Simulation summary

## C2H5OH* on an otherwise adsorbate-free Mo(110) facet, undissociated, 0.89 molecules/nm²
r²SCAN+rVV10 results
net Bader charge on the adsorbate: -0.04 e
work function change on adsorption: -0.94 eV

## Ir(MeCp)(chd) adsorbed on Ir(111) precovered with 1.2 (MeCp) per nm², 1.61 nm² cell, chd: 1,3-cyclohexadiene
rev-vdW-DF2 results
net Bader charge on the adsorbate: -0.03 e
work function change on adsorption: -0.09 eV
highest harmonic wavenumber of the adsorbate: 3152 cm-1

## RuO(CH2CHCH2) adsorbed on Ru(0001)
rev-vdW-DF2 results
net Bader charge on the adsorbate: -0.66 e
work function change on adsorption (one adsorbate per 1.02 nm²): -0.68 eV
highest harmonic wavenumber of the adsorbate: 3032 cm-1

## adsorbed HfI4 on a fluorinated monoclinic HfO2 (-111) surface carrying 18.3 F atoms per nm², undissociated, 0.76 molecules/nm²
r²SCAN+rVV10 results
remark: the surface is metastable, as it has a lower form; at best metastable, as a reacted form is lower in r2SCAN+rVV10; a bond of the surface opens
net Bader charge on the adsorbate: 0.26 e
vacuum level shift on adsorption: 0.30 eV

## CH3 adsorbed on Rh(111) precovered with 9.9 CO per nm², 1.01 nm² cell
rev-vdW-DF2 results
net Bader charge on the adsorbate: 0.00 e
work function change on adsorption: -0.22 eV
highest harmonic wavenumber of the adsorbate: 3143 cm-1

## SiMe3(OMe) adsorbed on α-cristobalite SiO2(101) with 4.9 single silanols per nm², undissociated, 0.61 molecules/nm²
r²SCAN+rVV10 results
net Bader charge on the adsorbate: 0.05 e
vacuum level shift on adsorption: -0.40 eV

## SO2Cl2 adsorbed on the hydroxylated α-Al2O3 (0001) surface (15.3 bridging OH nm⁻²), undissociated, 0.73 molecules/nm²
r²SCAN+rVV10 results
net Bader charge on the adsorbate: -0.01 e
vacuum level shift on adsorption: -0.19 eV

## Co(CH3N(CH3)CH2CHN(CH3)CH3)Cl2 adsorbed on Si-terminated CoSi2(111)
rev-vdW-DF2 results
remark: a bond is so stretched that an adsorbate may be little more than its pieces; some starts fell apart, so it may be short-lived
net Bader charge on the adsorbate: -1.55 e
work function change on adsorption (one adsorbate per 1.49 nm²): -1.28 eV
highest harmonic wavenumber of the adsorbate: 3056 cm-1